Calculated properties

According to r2SCAN+rVV10, zinc blende AlN with Li on 4.17% of the cation sites and Hf on 8.33% of the cation sites (stress-free, one quasi-random Al42Hf4Li2N48 cell) has an average effective coordination number of Al of 3.9, a d_mean(Al), bond length of 1.894 Å, an average effective coordination number of Li of 3.9, a d_mean(Li), bond length of 2.057 Å, an average effective coordination number of Hf of 4.0 and a d_mean(Hf), bond length of 2.029 Å.